DFT results

formula & space group & case & theory & remark & result \\
\hline
amorphous InGaZnO_x (In/Ga/Zn molar ratio 5/1/6) & - & O atom (bonded to 2 In and 1 Zn; 3.22 Å from the defect) at interstitial H (charge -1; as H on metal; nearest metals In at 1.8 Å, Zn at 2.2 Å, Zn at 2.5 Å, Zn at 3.2 Å and In at 3.3 Å) & r2SCAN meta-GGA & not checked against measurements; a learned potential made the glass; usually not the lowest form at this charge; without the cell's charged background, about 0.2 eV higher per unit of positive charge; with the core hole its sign may differ & O 1s binding energy shift in the initial-state approximation, relative to the O mean in the pristine film -0.15 eV; defect-induced initial-state shift in the O 1s binding energy of the same atom 0.05 eV \\
titanium diboride & #191 & substitutional Co on the B site & PBEsol on r2SCAN geometries & not checked against measurements; may not be converged with the cell's size & defect formation energy of dissolved Co, chemical potentials fixed by bulk Co and bulk B 3.79 eV \\
precursor complex for gas-phase conversion of Si(OCH3)3(CH2CH2CH3) and SiF(OSiH3)3 into SiF(OCH3)2(CH2CH2CH3) and Si(OCH3)(OSiH3)3 & - & singlet; second reactant: a molecular model of a fluoride; surface modeled: silica & r2SCAN-D4//ωB97X-D3(BJ) & not checked against measurements & H_rel (298 K, separated reactants as zero) -33.0 kJ mol⁻¹ \\
amorphous InGaZnO4 (cooled at 270 K/ps) & - & In atom (bonded to 6 O; 3.31 Å from the defect) at interstitial H (charge -1; as H on metal; nearest metals Zn at 1.7 Å, In at 1.8 Å, Ga at 2.5 Å, Zn at 3.3 Å and Zn at 3.3 Å) & LAK on r2SCAN geometries & such values missed their lab check, which had only other elements; a learned potential made the glass; usually not the lowest form at this charge & ¹¹⁵In C_Q -145 MHz \\